Simulation summary

## LaSrAs2O8 [I-4], Pb(As) center (site 1 of 2), 1 in 4
OFR2 results
remark: doubtful: it includes the strain energy of another functional's geometry
energy of substitution: 4.3 eV

## NbMo2Se6 [Cm], sheet, 1 layer
HSE06+D3(BJ) results
remark: doubtful: it includes the strain energy of another functional's geometry
formation energy per atom: -0.6 eV atom⁻¹

## RuCaB [P4/nmm]
PBEsol results
calculated bandgap: 0.0 eV

## TiPt2Ni2Si3 [P2]
r²SCAN results
average distance from Ni to its 12 nearest neighbors: 2.662 Å
average distance from Pt to its 12 nearest neighbors: 2.671 Å

## GeAs2Te4 [R-3m]
r2SCAN+rVV10 results
lattice parameter a: 4.087 Å
c lattice constant: 40.43 Å
experimental value: a = 4.083, c = 40.38 Å (trigonal)

## TiPdCuIn [F-43m]
PBEsol results
V/N: 15 Å3/atom

## GaZn2Au2Sc [P-3m1]
PET-OMAD-S (machine-learned potential) results
formation energy per atom: -0.5 eV atom⁻¹

## 2H-tantalum(IV) sulfide, Mg(Ta) center, 1 in 8
optB88-vdW results
remark: doubtful: it includes the strain energy of another functional's geometry
energy of substitution: 1.9 eV

## SnRh12Mo2Ge [I4/mmm]
vdW-DF3-opt1 results
average DOS within approximately ±0.4 eV of the Fermi level: 0.724 states/eV per atom
MoRh6Sn–MoRh6Ge mixing energy (P4/mmm endmembers as reference): 6.308 meV/atom

## Pt2Se3Te [Pm], nanosheet, 1 layer
LDA results
remark: doubtful
electron affinity (EA): 4.4 eV

## Al2Ir3Y [P6/mmm]
r²SCAN results
V/N: 17 Å3/atom

## chalcopyrite CdGeP2 [I-42d], Br substituting for P, 1 in 16
PBEsol results
energy of substitution: 0.6 eV

## Co5Pd3 [R3m], (11-20) surface, 6.5 Å film
PBEsol results
surface energy: 2.2 J/m^2

## Cu2HfSc3 [P4/mmm]
r²SCAN results
average DOS within approximately ±0.4 eV of the Fermi level: 0.911 states/eV per atom

## CuFe3Sc2 [P6_3/mmc]
r²SCAN results
V/N: 15 Å3/atom

## TaZr2Se5Te [Cm]
HSE06+D3(BJ) results
average DOS within approximately ±0.4 eV of the Fermi level: 0.289 states/eV per atom

## HgTeSe2, As(Se) center in a sheet, 1 in 24
LDA results
remark: doubtful: it includes the strain energy of another functional's geometry
energy of substitution: 1.9 eV

## Pt6Cr2B(111) [Fm-3m], 13.8 Å film
r²SCAN results
surface energy: 1.8 J/m^2

## Tl2ScRbI6 [R3], neutral Rb(Tl) center (site 1 of 2), 30-atom cell
DSH results
calculated maximum bandgap in the neighbourhood of the Fermi energy: 4.464 eV
calculated gap between the highest occupied and lowest unoccupied levels: 4.464 eV

## kotulskite (palladium monotelluride), Si(Pd) center, 1 in 16
PBEsol results
average DOS within approximately ±0.4 eV of the Fermi level: 0.520 states/eV per atom

## Al3AgCo2(110) [P4/mmm], 4.0 Å film
r²SCAN results
calculated bandgap: 0.0 eV

## Ni3Ti3Ge2Si(10-10) [P-62m], 5.3 Å film
HSE12s results
average DOS within approximately ±0.2 eV of the Fermi level: 0.636 states/eV per atom

## YLa3O6 [R-3], Ca(La) center, 1 in 12
vdW-DF-C09 results
net μ_spin per cell: 0.951 μB
maximum local spin moment: 0.093 μB

## Sn3Ge8Si3 [Cm], Al(Ge) center (site 5 of 8), 1 in 16
optB88-vdW results
average DOS within approximately ±0.4 eV of the Fermi level: 0.136 states/eV per atom